DFT results

BaInAlF6 (space group No. 156), (11-20) facet, terminated by 2 F over BaInAlF2, from the bulk band edges
functional: r²SCAN
ionization potential: 5.80 eV

LiNb6Cl19 (space group Pmma), O on Cl's site, site 4j at 0.05 0.5 0.34, in the growth that favours it most
functional: r2SCAN+rVV10 with HSE06 band edges
defect formation energy at mid-gap: 1.23 eV

Cu2Hg0.25Co0.75SnS4 (space group No. 121), randomly substituted solid solution
functional: r²SCAN
mixing energy per atom (ΔE_mix): 4.2 meV per atom
interaction parameter Ω: 0.181 eV per shared site
spin magnetisation per atom: 0.00 μ_B/atom
crystal density: 4.90 g/cm³
relative volume deviation from Vegard's law: -0.1 %

Mn11Pd21 (space group No. 123), (100) facet, terminated by Mn4Pd4 over Mn2Pd6
functional: r²SCAN
vacuum work function: 4.39 eV

V6O11 (space group P-1)
functional: r²SCAN
nearest-neighbour V–O distance: 1.72 Å

antiperovskite Ca3BiN, vacancy-mediated Ca self-diffusion, ion charge: 2, path: the easiest
functional: r2SCAN on a learned potential's paths
migration energy ΔE_m: 0.90 eV

Li2AlO(BO3) (space group No. 14), (001) facet, terminated by O over B, from the bulk band edges
functional: HSE06
ionization potential: 7.56 eV

Mg2GeSe4 (space group No. 62), Mg antisite on the Ge site, under the most favorable growth conditions for the defect
functional: r2SCAN with HSE06 band edges
remark: further charges may be stable
E_f(q = +2, E_F = E_VBM): 0.96 eV
E_f(q = +1, E_F = E_VBM): 1.94 eV
E_f(q = 0, E_F = E_VBM): 2.33 eV
E_f(q = -1, E_F = E_VBM): 2.99 eV
E_f(q = -2, E_F = E_VBM): 3.96 eV

ScFe6Sn6 (space group No. 191), neutral vacancy on the Sn sublattice, Wyckoff position 2e at (0, 0, 0.33), Sn-rich limit
functional: r²SCAN
remark: ends as Sc on Sn's site beside a vacancy of Sc
unrelaxed formation energy E_f: 2.30 eV
ΔM_tot: 1.2 Bohr magnetons

chalcopyrite InGaP2 (space group No. 122), P antisite on the In site
functional: r2SCAN with HSE06 band edges
(1+/2+) CTL above the VBM: 0.75 eV
(1+/2+) CTL below the CBM: 1.21 eV
(0/1+) CTL above the VBM: 1.10 eV
(0/1+) CTL below the CBM: 0.87 eV
(1-/0) CTL above the VBM: 1.66 eV
(1-/0) CTL below the CBM: 0.30 eV

Ag2MgSiSe3S (space group No. 8), substitutional Ni impurity at the Mg site, under the most favorable growth conditions for the defect
functional: r2SCAN with HSE06 band edges
defect formation energy at mid-gap: 0.40 eV

Ge5As2Te8 (space group No. 164)
functional: r2SCAN+rVV10
electron affinity of the monolayer: 4.28 eV
single-layer thickness (outermost atoms, center to center): 24.07 Å
layer strain upon isolation from the bulk: -0.2 %
bulk interlayer spacing: 27.02 Å
shortest interatomic distance between layers: 3.83 Å

quartz (SiO2) (space group No. 154), substitutional P impurity at the Si site neighboring a substitutional N impurity at the O site
functional: PBE0
pair binding energy (positive = bound) for (N_O-P_Si)[1+] formed from N_O[0] + P_Si[1+]: 0.32 eV
pair binding energy (positive = bound) for (N_O-P_Si)[0] formed from N_O[1-] + P_Si[1+]: 2.42 eV

MgCrO4 (space group No. 63), substitutional Tb impurity at the Mg site
functional: r2SCAN with HSE06 band edges
remark: further charges may be stable; 4f levels left out
(0/1+) CTL above the VBM: 2.50 eV
(0/1+) CTL below the CBM: 1.28 eV

ZnPt3O6 (space group No. 65), vacancy on the Pt sublattice, 2b position, fractional coordinates 0.5, 0, 0
functional: HSE06
remark: further charges may be stable
(1-/0) CTL above the VBM: 0.05 eV
(1-/0) CTL below the CBM: 1.18 eV
(2-/1-) CTL above the VBM: 0.19 eV
(2-/1-) CTL below the CBM: 1.04 eV

zinc-blende AlAs, diffusion of interstitial Pd, q = 0
functional: HSE06
remark: The lowest form's or the saddle's largest moves, in the smaller cell and then in HSE06, add up to over 0.8 Å, so HSE06's value is less sure
activation energy for 3D migration: 0.07 eV

sillenite-type Bi12GeO20, vacancy on the Bi sublattice, under the most favorable growth conditions for the defect
functional: r2SCAN with HSE06 band edges
remark: further charges may be stable
E_f(q = +3, E_F = E_VBM): 2.72 eV
E_f(q = +2, E_F = E_VBM): 2.13 eV
E_f(q = +1, E_F = E_VBM): 2.76 eV
E_f(q = 0, E_F = E_VBM): 3.95 eV
E_f(q = -1, E_F = E_VBM): 5.40 eV
E_f(q = -3, E_F = E_VBM): 7.54 eV

half-Heusler LiAuSb, (331) facet, terminated by Li over Au
functional: r²SCAN
vacuum work function: 4.60 eV

Sr5Ge3 (space group No. 140), (001) facet, terminated by Ge over 2 Sr
functional: r²SCAN
vacuum work function: 4.09 eV

YSbF8 (space group No. 11), (101) facet, terminated by 2 F over 2 F and F
functional: r²SCAN
average surface stress (f_xx + f_yy)/2 (positive in tension): 0.2 N/m

Pb0.622Mg0.378Se (space group Fm-3m), random alloy
functional: HSE06
computed E_gap: 1.67 eV

La2Au4Zn3Al (space group P-4m2), (112) surface, ending in AuZn over La2Au2ZnAl
functional: r²SCAN
average surface stress (f_xx + f_yy)/2 (positive in tension): 0.9 N/m

In2GaPaBr8 (space group No. 10)
functional: r2SCAN+rVV10
E above hull: 107 meV per atom
cohesive energy per atom: 3.32 eV/atom
crystal density: 4.38 g/cm³
formation energy with SOC: -1.074 eV/atom

ZrMo2O8 (space group C2/m), O vacancy, site 4i at 0.16 0 0.28, in the growth that favours it most
functional: r2SCAN+rVV10 with HSE06 band edges
remark: further charges may be stable
defect formation energy at mid-gap: 0.56 eV